DFT results

Formula & Space group & Theory & Total magnetic moment per atom [μ_B/atom] \\
\hline
Li$_2$Al$_7$Si$_3$As$_4$ & #119 & r²SCAN & 0.0 \\
NaBaBO3 & C2/m & r2SCAN+rVV10 & 0.0 \\